DFT results

At the ωB97X-D3(BJ) level, gaseous VCpF⁻ (quintet, anion of: (cyclopentadienyl)fluorovanadium) (remark: a ground state's spin is unsure; the ion is at best metastable) shows a shortest V-C distance (center to ligand) of 2.340 Å, a longest V-C distance (center to ligand) of 2.363 Å, a V-F distance of 1.896 Å and a Cp-V-F angle of 136 degrees.